DFT results

formula & symmetry & theory & L* & redness (a*) & b* (CIELAB color) & C* value in CIELAB color space \\
\hline
Sc3AuN & Pm-3m & DFT-r2SCAN & 74 & -9 & 8 & 12 \\
LaYRu$_{2}$Ga$_{2}$ & P$\bar{3}$m1 & DFT-r2SCAN & 84 & 0.00 & 4 & 4 \\
ordered Ta$_{2.5}$Nb$_{0.5}$Rh & P$\bar{4}$m2 & DFT-r2SCAN & 85 & -1 & -2 & 2 \\
Mo$_{15}$Se$_{19}$ & R$\bar{3}$c & DFT-r2SCAN & 68 & -1 & 0.00 & 1 \\
BaCu$_{2}$ & P6/mmm & DFT-r2SCAN & 75 & 4 & -1 & 4 \\
lanthanum manganite & P6$_{3}$/mmc & r²SCAN+U & 45 & -1 & -2 & 2 \\
Sr$_{2}$MgIn$_{3}$ & Fmmm & DFT-r2SCAN & 80 & 2 & 4 & 5 \\
Pt$_{3}$Zn$_{2}$Ga & Cmmm & DFT-r2SCAN & 76 & 4 & 7 & 8 \\